Calculated properties

Calculations on Ru at an interstitial site in InAl3P4 in #215 (alloy with an ordered atomic arrangement) with HSE06 hybrid DFT (remark: a lower state may be missing; this method missed its lab check) yield a highest stable charge state of 2 e.
With DD-RSH-CAM, we obtain for Al-site Li in GaAl3P4 in #215 (alloy with an ordered atomic arrangement) a highest stable charge state of 4 e and a lowest charge state that is stable of -2 e.
With r2SCAN+rVV10 with HSE06 band edges, we obtain for interstitial Pd in Al2SbAs in P-4m2 (an ordered alloy) (remark: a lower state may be missing; a further charge may be stable) a highest stable charge state of 1 e and a lowest charge state that is stable of 0.00 e.
With HSE06 hybrid DFT, we obtain for interstitial Ni in CuAu-ordered GaAlAs2 in P-4m2 (an ordered alloy) (remark: a lower state may be missing; this method missed its lab check) a highest stable charge state of 1 e and a lowest charge state that is stable of 0.00 e.
Calculations on Ge-site Ru in Ge4Se3S in #2 (chemically ordered alloy, 2i lattice site, coordination shell of 1 S and 2 Se with mean radius 2.53 Å) with DD-RSH-CAM yield a highest stable charge state of 0.00 e.
Calculations on Ta-site Bi in B-tantalum(V) oxide in #15 with HSE06 hybrid DFT (remark: a further charge may be stable) yield a highest stable charge state of 1 e.
Calculations on Ge-site Nb in orthorhombic germanium(II) selenide with r2SCAN+rVV10 with HSE06 band edges (remark: a charge may not be stable) yield a highest stable charge state of 2 e and a lowest charge state that is stable of -2 e.
Calculations on Mg-site Sr in MgZn3Se4 in #215 (alloy with an ordered atomic arrangement) with r2SCAN with HSE06 band edges (remark: a charge may not be stable; a further charge may be stable) yield a highest stable charge state of 1 e and a lowest charge state that is stable of 0.00 e.
Calculations on Cr on Al's site in luzonite Ga3AlAs4 in P-43m (an ordered alloy) with DD-RSH-CAM (remark: a charge may not be stable; this method missed its lab check) yield a highest stable charge state of 1 e.
With DD-RSH-CAM, we obtain for Ge-site Cu in cristobalite-like germanium(IV) selenide in #122 (remark: a charge may not be stable; this method missed its lab check) a highest stable charge state of 3 e.
With r2SCAN with HSE06 band edges, we obtain for Au on Al's site in Ga7AlAs8 in F-43m (an ordered alloy) (remark: a further charge may be stable) a highest stable charge state of 0.00 e and a lowest charge state that is stable of -2 e.
Calculations on Ta on Bi's site in rhombohedral Bi2Te3 in R-3m with DD-RSH-CAM (remark: this method missed its lab check) yield a highest stable charge state of 2 e and a lowest charge state that is stable of 0.00 e.
Calculations on Ti at an interstitial site in MgZnSe2 in #115 (alloy with an ordered atomic arrangement) with DD-RSH-CAM (remark: a lower state may be missing; a further charge may be stable; this method missed its lab check) yield a highest stable charge state of 3 e and a lowest charge state that is stable of 0.00 e.
With DD-RSH-CAM, we obtain for K at an interstitial site in gallium(III) antimonide-I (remark: a lower state may be missing; this method missed its lab check) a highest stable charge state of 1 e and a lowest charge state that is stable of 0.00 e.
Calculations on As on Se's site in rock-salt PbSe in Fm-3m with r2SCAN+rVV10 with HSE06 band edges (remark: this method missed its lab check) yield a highest stable charge state of 0.00 e and a lowest charge state that is stable of -1 e.
Calculations on interstitial C in Mg3CdTe4 in P-43m (an ordered alloy) with DD-RSH-CAM (remark: a lower state may be missing; a further charge may be stable; this method missed its lab check) yield a highest stable charge state of 3 e and a lowest charge state that is stable of -2 e.
With DD-RSH-CAM, we obtain for Te on Sb's site in GaAlSb2 in P-4m2 (an ordered alloy) (remark: this method missed its lab check) a highest stable charge state of 1 e and a lowest charge state that is stable of 0.00 e.
Calculations on Ca on Bi's site in Aurivillius-phase SrBi2Ta2O9 in Cmc21 with r2SCAN with HSE06 band edges (remark: this method missed its lab check) yield a highest stable charge state of 1 e and a lowest charge state that is stable of -1 e.
With r2SCAN with HSE06 band edges, we obtain for Cd on Al's site in InAl3As4 in P-43m (an ordered alloy) (remark: this method missed its lab check) a highest stable charge state of 0.00 e and a lowest charge state that is stable of -1 e.
Calculations on Sb-site B in Al4Sb3As in #215 (alloy with an ordered atomic arrangement) with r2SCAN+rVV10 with HSE06 band edges (remark: a further charge may be stable) yield a highest stable charge state of 0.00 e and a lowest charge state that is stable of -2 e.
With HSE06 hybrid DFT, we obtain for Sb-site Cu in BiSbTe3 in #10 (alloy with an ordered atomic arrangement) (remark: a further charge may be stable; this method missed its lab check) a highest stable charge state of 0.00 e and a lowest charge state that is stable of -2 e.
Calculations on Be on Zr's site in ZrO2 in P42/nmc with DD-RSH-CAM yield a highest stable charge state of 4 e and a lowest charge state that is stable of -2 e.
Calculations on Ir on Al's site in GaAl7N8 in Cm (an ordered alloy, on the 4b site with 4 N neighbours at a mean 1.89 Å) with HSE06 hybrid DFT yield a highest stable charge state of 2 e.
Calculations on Dy-site Ba in cubic dysprosium(III) oxide (at the 8a Wyckoff position with 6 O nearest neighbours, average distance 2.28 Å) with DD-RSH-CAM (remark: a further charge may be stable; this method missed its lab check) yield a highest stable charge state of 1 e and a lowest charge state that is stable of -1 e.
Calculations on Br on P's site in Ga3AlP4 in P-43m (an ordered alloy) with HSE06 hybrid DFT (remark: a further charge may be stable) yield a highest stable charge state of 2 e and a lowest charge state that is stable of 0.00 e.
Calculations on Ag at an interstitial site in α-arsenic(III) telluride with DD-RSH-CAM (remark: a lower state may be missing; a further charge may be stable; this method missed its lab check) yield a highest stable charge state of 1 e and a lowest charge state that is stable of 0.00 e.
With HSE06 hybrid DFT, we obtain for interstitial Mn in alpha-Ga2O3 in R-3c (remark: a lower state may be missing; a further charge may be stable; this method missed its lab check) a highest stable charge state of 4 e and a lowest charge state that is stable of 0.00 e.
Calculations on Zn-site Y in Zn4SeS3 in #215 (alloy with an ordered atomic arrangement) with r2SCAN with HSE06 band edges (remark: a charge may not be stable; the carriers may be the host's own; a further charge may be stable; this method missed its lab check) yield a highest stable charge state of 1 e.
With DD-RSH-CAM, we obtain for B-site Ba in cubic boron monophosphide (remark: a charge may not be stable; a further charge may be stable; this method missed its lab check) a highest stable charge state of 1 e.
Calculations on N-site Se in YAl3N4 in #8 (ordered compound, not a random alloy, Wyckoff site 2a, 4 × Al at d_avg = 2.02 Å) with DD-RSH-CAM (remark: this method missed its lab check) yield a highest stable charge state of 1 e and a lowest charge state that is stable of 0.00 e.
With HSE06 hybrid DFT, we obtain for Si-site Ga in zircon (ZrSiO4) (remark: the carriers may be the host's own; a charge may not be stable; a further charge may be stable; not checked against measurements) a highest stable charge state of 1 e.
With HSE06 hybrid DFT, we obtain for Sb-site Pb in orthorhombic antimony(III) selenide (4c Wyckoff site, 6 Se neighbors, mean distance 2.95 Å) (remark: not checked against measurements) a highest stable charge state of 1 e and a lowest charge state that is stable of -1 e.